DFT results

Within r2SCAN + a Boltzmann size-effect model, TaPd2 [Immm] ((001) top surface, current in that plane and perpendicular to [100], single crystal with fully diffuse surfaces) (remark: not checked against measurements; its bulk resistivity comes from a calculation that missed its lab check) is found to have an electrical resistivity as a 5 nm thin film at 295 K of 19.5 micro-ohm cm, an electrical resistivity as a 10 nm thin film at 295 K of 16.1 micro-ohm cm and an electrical resistivity as a 20 nm thin film at 295 K of 14.2 micro-ohm cm.

Within r2SCAN + a Boltzmann size-effect model, ScCu2Si2 [I4/mmm] ((111) single crystal, in-plane transport perpendicular to [1-10], fully diffuse surface scattering (p = 0)) (remark: not checked against measurements; its bulk resistivity comes from a calculation that missed its lab check) is found to have an electrical resistivity as a 5 nm thin film at 295 K of 26.5 micro-ohm cm, an electrical resistivity as a 10 nm thin film at 295 K of 19.1 micro-ohm cm and an electrical resistivity as a 20 nm thin film at 295 K of 14.9 micro-ohm cm.

LiAg2Ge [Fm-3m] (orientation-averaged, single crystal, diffuse surface scattering (p = 0)) was studied in r2SCAN + a Boltzmann size-effect model (remark: not checked against measurements; its bulk resistivity comes from a calculation that missed its lab check; the phonons aren't converged), where its electrical resistivity as a 5 nm thin film at 295 K equals 24.4 micro-ohm cm, its electrical resistivity as a 10 nm thin film at 295 K equals 18.9 micro-ohm cm, its electrical resistivity as a 20 nm thin film at 295 K equals 16.0 micro-ohm cm and its electrical resistivity as a 50 nm thin film at 295 K equals 14.3 micro-ohm cm.

Within r2SCAN + a Boltzmann size-effect model, CrB-type scandium monosilicide [Cmcm] ((100) single crystal, in-plane transport perpendicular to [001], fully diffuse surface scattering (p = 0)) (remark: not checked against measurements; its bulk resistivity comes from a calculation that missed its lab check) is found to have an electrical resistivity as a 5 nm thin film at 295 K of 47.8 micro-ohm cm, an electrical resistivity as a 10 nm thin film at 295 K of 39.3 micro-ohm cm and an electrical resistivity as a 20 nm thin film at 295 K of 34.7 micro-ohm cm.